Calculated properties

crystal & symmetry & functional & result & lab value \\
\hline
Ca$_3$TeO$_6$ & R-3 & DFT (PBEsol) & ρ$_{calc}$ 4.32 g cm⁻³ & - \\
AgBiF$_4$ & P4/mmm & r2SCAN+rVV10 & ρ$_{calc}$ 7.28 g cm⁻³; ΔE vs. competing phases 33 meV per atom; atomization energy per atom 3.69 eV atom⁻¹ & - \\
LaGeSbO6 & P312 & r2SCAN meta-GGA & ρ$_{calc}$ 5.97 g cm⁻³; ΔE vs. competing phases -37 meV per atom; atomization energy per atom 5.41 eV atom⁻¹ & - \\
BaMg2Bi2 & P-3m1 & r2SCAN meta-GGA & ρ$_{calc}$ 5.85 g cm⁻³; ΔE vs. competing phases -100 meV per atom; atomization energy per atom 2.80 eV atom⁻¹ & density 5.95 g/cm³ (Al2CaSi2 type, X-ray density) \\
NaCaLuF6 & Imm2 & r2SCAN meta-GGA & ρ$_{calc}$ 5.02 g cm⁻³; ΔE vs. competing phases 23 meV per atom; atomization energy per atom 5.45 eV atom⁻¹ & - \\
Cr$_2$VO$_6$ & P4$_2$/mnm & r2SCAN meta-GGA & ρ$_{calc}$ 4.84 g cm⁻³; ΔE vs. competing phases 34 meV per atom; atomization energy per atom 5.55 eV atom⁻¹; DOS(E$_F$) 0.16 per eV per atom & - \\
ZrP$_2$ & Pnma & r2SCAN meta-GGA & ρ$_{calc}$ 5.03 g cm⁻³; atomization energy per atom 5.24 eV atom⁻¹; DOS(E$_F$) 0.13 per eV per atom & density 5.098 g/cm³ (X-ray) \\
GdMnO4 & I41/amd & r2SCAN+U & ρ$_{calc}$ 5.66 g cm⁻³; ΔE vs. competing phases 106 meV per atom & - \\
Cu$_7$FeV$_8$O$_{32}$ & C2/m & HSE06+D3 & ρ$_{calc}$ 4.68 g cm⁻³; ΔE vs. competing phases 175 meV per atom & - \\
ordered GeTe$_{0.75}$S$_{0.25}$ & P2/c & r2SCAN+rVV10 & ρ$_{calc}$ 5.70 g cm⁻³; ΔE vs. competing phases 79 meV per atom; atomization energy per atom 3.40 eV atom⁻¹ & - \\
TbNi₃As₂ & C2/m & r2SCAN meta-GGA & ρ$_{calc}$ 9.12 g cm⁻³; ΔE vs. competing phases 4 meV per atom; DOS(E$_F$) 0.49 per eV per atom & - \\
Hf$_2$TlC & P6$_3$/mmc & r2SCAN meta-GGA & ρ$_{calc}$ 13.41 g cm⁻³; ΔE vs. competing phases -41 meV per atom; atomization energy per atom 6.33 eV atom⁻¹; DOS(E$_F$) 0.23 per eV per atom & density 13.65 g/cm³ (M2AX (211 MAX phase), theoretical density from lattice parameters) \\
Mg$_2$Rh$_3$Si & P4$_1$32 & r2SCAN meta-GGA & ρ$_{calc}$ 7.01 g cm⁻³; ΔE vs. competing phases 187 meV per atom; atomization energy per atom 4.64 eV atom⁻¹; DOS(E$_F$) 0.59 per eV per atom & - \\
VReOF$_5$·4H$_2$O & P2$_1$ & r2SCAN+U+rVV10 & ρ$_{calc}$ 3.90 g cm⁻³; ΔE vs. competing phases 55 meV per atom & - \\
TlMgCl$_3$ & Pnma & r2SCAN+rVV10 & ρ$_{calc}$ 4.62 g cm⁻³; ΔE vs. competing phases 11 meV per atom; atomization energy per atom 3.46 eV atom⁻¹ & - \\
GdAg$_3$Br$_6$ & C2 & r2SCAN+rVV10 & ρ$_{calc}$ 5.71 g cm⁻³; ΔE vs. competing phases 24 meV per atom; atomization energy per atom 3.35 eV atom⁻¹ & - \\
Sc$_2$Ni$_2$Si & Immm & DFT (PBEsol) & ρ$_{calc}$ 5.22 g cm⁻³; ΔE vs. competing phases 22 meV per atom; DOS(E$_F$) 0.85 per eV per atom & - \\
Sr$_{15}$SnGe$_{16}$O$_{48}$ & I4mm & r2SCANh & ρ$_{calc}$ 6.40 g cm⁻³; ΔE vs. competing phases 101 meV per atom & - \\
Al$_7$W$_8$TcO$_{32}$ & Cm & r2SCAN+U & ρ$_{calc}$ 7.78 g cm⁻³; ΔE vs. competing phases 16 meV per atom & - \\
SrZrGe$_2$O$_7$ & C2 & r2SCAN meta-GGA & ρ$_{calc}$ 4.72 g cm⁻³; ΔE vs. competing phases 12 meV per atom; atomization energy per atom 5.86 eV atom⁻¹ & - \\
ZrRuAs & P-62m & r2SCAN+rVV10 & ρ$_{calc}$ 9.09 g cm⁻³; ΔE vs. competing phases 6 meV per atom; atomization energy per atom 6.21 eV atom⁻¹; DOS(E$_F$) 0.78 per eV per atom & - \\
ScTi$_2$N$_2$ & R-3m & r2SCAN meta-GGA & ρ$_{calc}$ 4.68 g cm⁻³; ΔE vs. competing phases 48 meV per atom; atomization energy per atom 6.29 eV atom⁻¹; DOS(E$_F$) 0.55 per eV per atom & - \\
KBaVO$_4$ & Pnma & r2SCAN meta-GGA & ρ$_{calc}$ 4.07 g cm⁻³; ΔE vs. competing phases -33 meV per atom; atomization energy per atom 5.57 eV atom⁻¹ & - \\
rutile CrO$_2$ & - & r2SCAN+U & ρ$_{calc}$ 4.90 g cm⁻³; DOS(E$_F$) 0.138 per eV per atom & density 4.89 g/cm³ (tetragonal, 298 K) \\
Sc$_4$C$_2$Se & Cmcm & r2SCAN meta-GGA & ρ$_{calc}$ 4.16 g cm⁻³; ΔE vs. competing phases 24 meV per atom; atomization energy per atom 5.87 eV atom⁻¹; DOS(E$_F$) 0.37 per eV per atom & - \\
Co$_7$Ni$_2$ & P-31m & DFT (PBEsol) & ρ$_{calc}$ 9.41 g cm⁻³; ΔE vs. competing phases 29 meV per atom; DOS(E$_F$) 1.04 per eV per atom & - \\
LiCaAlF$_6$ & P-31c & r2SCAN+rVV10 & ρ$_{calc}$ 3.04 g cm⁻³; ΔE vs. competing phases -15 meV per atom; atomization energy per atom 5.33 eV atom⁻¹ & density 2.99 g/cm³ (trigonal, 300 K) \\
Sc$_{31}$IrAg$_{32}$ & Im-3m & r2SCAN meta-GGA & ρ$_{calc}$ 6.62 g cm⁻³; ΔE vs. competing phases 34 meV per atom; atomization energy per atom 3.76 eV atom⁻¹; DOS(E$_F$) 0.73 per eV per atom & - \\
Mg$_2$GaSbO$_6$ & R3 & r2SCAN meta-GGA & ρ$_{calc}$ 5.38 g cm⁻³; ΔE vs. competing phases 28 meV per atom; atomization energy per atom 4.85 eV atom⁻¹ & - \\
Tb$_2$AuSb$_4$ & P-4m2 & r2SCAN+rVV10 & ρ$_{calc}$ 9.09 g cm⁻³; ΔE vs. competing phases 32 meV per atom; DOS(E$_F$) 0.38 per eV per atom & - \\
Ta5Ge3 & I4/mcm & r2SCAN meta-GGA & ρ$_{calc}$ 14.15 g cm⁻³; ΔE vs. competing phases 21 meV per atom; atomization energy per atom 6.82 eV atom⁻¹; DOS(E$_F$) 0.41 per eV per atom & - \\
chalcopyrite BeGeAs$_2$ & - & r2SCAN meta-GGA & ρ$_{calc}$ 4.86 g cm⁻³; ΔE vs. competing phases -66 meV per atom; atomization energy per atom 3.60 eV atom⁻¹ & - \\